compound; system; functional; remark; stable charge state q for any EF in the a-InGa3Zn2O8 gap [e]
interstitial-type H defect near the boundary of non-crystalline Al2O3 on non-crystalline InGa3Zn2O8; 1.5 Å from interface 2 in a-InGa3Zn2O8, bonded to 1 O for q = +1 and to 1 Al + 1 Zn for q = -1; r²SCAN; "one site in one model; shallow levels aren't counted"; 1
oxygen vacancy near the a-HfO2/a-InGa3Zn2O8 interface; at a depth of 1.4 Å in amorphous InGa3Zn2O8 from interface 1; r²SCAN; "one site in one model; shallow levels aren't counted; includes a wider rearrangement of the stack; a lower structure may be missing"; 2